DFT results

Compound, Space group, System, Functional, Remark, Result
o-HfO₂, #29, "Y_Hf center, net spin moment: 1 μB for charge 0, 0 μB for charge -1", HISS, the same atoms are lower as another defect; such values missed their lab check, luminescence band width at 0 K for capture of an electron by the defect with charge 0 0.55 eV
beta-Si₃N₄, #176, "Os_Si center, net spin moment: 1 μB for charge -5, 0 μB for charge -6", HISS, an unsure charge correction; such values missed their lab check, emission FWHM at 0 K for hole capture in charge state -6 0.54 eV
diamond cubic Si, -, "Scᵢ center, net spin moment: 1 μB for charge +2, 2 μB for charge +1", HISS, the spin is unsure; such values missed their lab check, luminescence band width at 0 K for capture of an electron by the defect with charge +2 0.10 eV; emission FWHM at 0 K for hole capture in charge state +1 0.10 eV
4H-SiC, P63mc, "Cu on Si's site, on the hexagonal site of Si, net spin 3 μB at charge 0 and 2 μB at charge -1", HSE06, such values missed their lab check, luminescence band width at 0 K for capture of an electron by the defect with charge 0 0.33 eV; emission FWHM at 0 K for hole capture in charge state -1 0.33 eV